Task: estimate the r²SCAN+rVV10 result for a freestanding Hf0.5Zr0.5O2 membrane with (110) faces and 8 cation layers, derived from the polar oIII polymorph (Pca2_1) (polar axis along c, alternating Hf and Zr planes, clean surfaces) (remark: not checked against measurements).
Answer: mean cation Bader charge in cation layer 1 (counted from the surface, mean of both faces) 2.59 e, mean cation Bader charge in cation layer 2 (counted from the surface, mean of both faces) 2.66 e, mean cation Bader charge in cation layer 3 (counted from the surface, mean of both faces) 2.67 e and mean cation Bader charge in cation layer 4 (counted from the surface, mean of both faces) 2.67 e

Task: estimate the r²SCAN+rVV10 result for a freestanding (100)-oriented antipolar Pbca ZrO2 thin film with a thickness of 6 cation layers (orientation given for a 10.1 × 5.3 × 5.1 Å bulk cell, excess oxygen bound as peroxide, 2 O per 27 Å² cell on each surface) (remark: not checked against measurements).
Answer: mean cation Bader charge in cation layer 1 (counted from the surface, mean of both faces) 2.60 e, mean cation Bader charge in cation layer 2 (counted from the surface, mean of both faces) 2.68 e and mean cation Bader charge in cation layer 3 (counted from the surface, mean of both faces) 2.68 e

Q: What does r²SCAN+rVV10 give for a free-standing (111) film of 2 cation layers cut from polar orthorhombic (Pca21) HfO2 (polar axis c, with 1 × (F⁻ added on the positive face and O replaced by F on the negative face) per 45 Å² cell) (remark: not checked against measurements)?
A: The mean cation Bader charge in cation layer 1 (counted from the polarization's positive face) is 2.65 e and the mean cation Bader charge in cation layer 2 (counted from the polarization's positive face) is 2.65 e.